{"compound": "Ta3B4", "space_group": "#71", "system": "Ga substituting for B (9-fold site), 1 in every 20 substituted", "method": "HSE06", "density of states within about 0.4 eV of the Fermi level [states/eV per atom]": 0.239}
{"compound": "TiTa2Nb3Ru6", "space_group": "#107", "method": "MS0", "remark": "doubtful: the average over energy may be far from the value at the Fermi level itself, and can even change the other way", "density of states within about 0.4 eV of the Fermi level [states/eV per atom]": 0.714}